Calculated properties

With rev-vdW-DF2, we obtain for CH3CH2I on C6H6/Mo(110) at a precoverage of 1.7 C6H6/nm² (1.75 nm² cell) a shortest I-Mo distance (adsorbate I, surface Mo) of 2.80 Å, a length of the longest C-H bond within the adsorbed species of 1.11 Å, a r(C–C) within the adsorbate of 1.50 Å and a r(C–I) within the adsorbate of 2.37 Å.